PBEsol ΔSCF on r2SCAN+rVV10 geometries predicts that a surface Al atom (bonded to 5 O, and to N of the adsorbate; 1.2 Å below the adsorbate-free surface's top heavy atom) beside the adsorbed product of the step OH* + aniline → NHPh* + H2O on hydroxylated α-Al$_2$O$_3$(0001) surface with 15.3 bridging OH groups per nm² (coverage 0.73 per nm²) (remark: the product may have lower forms) has a core-level Al 2p3/2 binding-energy shift (relative to the substrate's own line) of 0.19 eV.